Simulation summary

Q: What does PBEsol give for ZrCo6Ge4Si2 in #187 ((0001) biaxial strain, ε = +1%)?
A: The volume is 13 A^3/atom.

Task: estimate the vdW-DF result for BaLa2FeS5 in #140 (ISPIN = 1) (remark: doubtful: it includes the strain energy of another functional's geometry).
Answer: ΔE relative to the FM-initialized calculation 1336 meV per Fe atom